Computed values

monoclinic Cs2Cd2SPo2 (C2/m, No. 12) / HSE06 hybrid DFT / calculated direct band gap 1.712 eV
orthorhombic InAl4As3Sb2 (010) surface (Imm2, No. 44), film thickness 4.2 Å / HSE12s / calculated direct band gap 1.992 eV
monoclinic ordered TlBr0.8I0.2 (C2/m, No. 12) / r²SCAN-L / calculated direct band gap 2.506 eV
tetragonal SnHg3Se4 (100) surface (I-42m, No. 121), film thickness 6.3 Å / HSE06 hybrid DFT / calculated direct band gap 2.350 eV